DFT results

With GGA-PBE, we obtain for monoclinic In₆As₂Sb₃P (space group Cm, #8) a mean interatomic distance between antimony and its 6 nearest neighbouring atoms of 3.069 angstrom and a mean interatomic distance between phosphorus and its 6 nearest neighbouring atoms of 2.898 angstrom.
Calculations on monoclinic ordered BiSbSe₁.₅Te₁.₅ (space group Pm, #6) with PBE+D3(BJ) yield a mean interatomic distance between antimony and its 6 nearest neighbouring atoms of 2.987 angstrom.
Calculations on monoclinic InBi₂SbS₂Te₄ (space group Pm, #6) with PBE+D3(BJ) yield a mean interatomic distance between antimony and its 6 nearest neighbouring atoms of 2.970 angstrom and a mean interatomic distance between indium and its 6 nearest neighbouring atoms of 2.865 angstrom.
With GGA-PBE, we obtain for monoclinic In₆As₂SbP₃ (space group Cm, #8) a mean interatomic distance between antimony and its 6 nearest neighbouring atoms of 2.961 angstrom and a mean interatomic distance between phosphorus and its 6 nearest neighbouring atoms of 2.817 angstrom.
Calculations on monoclinic ScBiSb₂Se₂Te₄ (space group Pm, #6) with GGA-PBE yield a mean interatomic distance between antimony and its 6 nearest neighbouring atoms of 3.056 angstrom and a mean interatomic distance between scandium and its 6 nearest neighbouring atoms of 2.910 angstrom.
Calculations on monoclinic GaSb₃SeTe₅ (space group Pm, #6) with GGA-PBE yield a mean interatomic distance between antimony and its 6 nearest neighbouring atoms of 3.053 angstrom.
Calculations on monoclinic Ge₂Sb₂S₅ (space group Cm, #8) with r²SCAN yield a mean interatomic distance between antimony and its 6 nearest neighbouring atoms of 2.769 angstrom.
Calculations on orthorhombic Sn₃Sb₂As (space group Immm, #71) with GGA-PBE yield a mean interatomic distance between antimony and its 6 nearest neighbouring atoms of 3.080 angstrom.
Calculations on Ca8P2SbAsI4 (space group P-1) with GGA-PBE yield a mean interatomic distance between antimony and its 6 nearest neighbouring atoms of 3.047 angstrom.
With PBE+D3(BJ), we obtain for monoclinic Bi₄SbAs₃Se₆Te₆ (space group Pm, #6) a mean interatomic distance between antimony and its 6 nearest neighbouring atoms of 2.971 angstrom and a mean interatomic distance between arsenic and its 6 nearest neighbouring atoms of 2.865 angstrom.
With r²SCAN, we obtain for Ge4BiSb3Te10 (space group Pm) (remark: doubtful: the k-mesh, or the interpolation on it, may be too coarse) a mean interatomic distance between antimony and its 6 nearest neighbouring atoms of 3.100 angstrom and a mean interatomic distance between bismuth and its 6 nearest neighbouring atoms of 3.170 angstrom.
With GGA-PBE, we obtain for monoclinic Sr₅SbP₂O₁₂ (space group P2/m, #10) a mean interatomic distance between antimony and its 6 nearest neighbouring atoms of 2.162 angstrom and a mean interatomic distance between phosphorus and its 6 nearest neighbouring atoms of 1.778 angstrom.